First-principles data

formula, case, functional, remark, energy change on dissociation at 0 K [eV]
gas-phase dissociation Hf(NH2)3(NMe2)⁺ → Hf(NH2)2(NMe2)⁺ + NH2, -, ωB97M-V//ωB97X-D3(BJ), not checked against measurements, 2.98
the gas-phase dissociation Hf(NMe2)2(OiPr)⁺ → Hf(NMe2)(OiPr)⁺ + NMe2, -, ωB97M-V//ωB97X-D3(BJ), not checked against measurements, 4.18
BF(OH)2⁺ → OH⁺ + BF(OH) (gas phase), -, ωB97M-V//ωB97X-D3(BJ), not checked against measurements, 7.21
the gas-phase dissociation InMe2(NH2)⁺ → InMe(NH2) + CH3⁺, -, ωB97M-V//ωB97X-D3(BJ), not checked against measurements, 4.46
reaction ZrO2⁺(g) → ZrO(g) + O⁺(g), -, ωB97M-V//ωB97X-D3(BJ), not checked against measurements; a ground state's spin is unsure; spin-contaminated, 11.20
the gas-phase dissociation TiF4(NCMe)⁻ (in loosely held pieces) → TiF4⁻ + MeCN, NCMe: acetonitrile, ωB97M-V//ωB97X-D3(BJ), not checked against measurements, 0.51
gas-phase dissociation Si(iBu)Cl2⁺ → Si(iBu)Cl⁺ + Cl, -, ωB97M-V//ωB97X-D3(BJ), not checked against measurements, 4.60
[GaCl(OH2)]⁻ (loose complex) → Cl⁻ + Ga(OH2) in the gas phase, -, ωB97M-V//ωB97X-D3(BJ), not checked against measurements, 1.56
HfCl4(PH3)⁺ → PH3⁺ + HfCl4 (gas phase), -, ωB97M-V//ωB97X-D3(BJ), not checked against measurements, 0.50
gas-phase dissociation Si(vinyl)3⁻ → Si(vinyl)2 + C2H3⁻, -, ωB97M-V//ωB97X-D3(BJ), not checked against measurements, 3.50
gas-phase dissociation In(NMe2)2⁻ → In(NMe2) + NMe2⁻, -, ωB97M-V//ωB97X-D3(BJ), not checked against measurements, 2.17
gas-phase dissociation Nb(NtBu)F3⁺ → Nb(NtBu)F2⁺ + F, -, ωB97M-V//ωB97X-D3(BJ), not checked against measurements, 4.43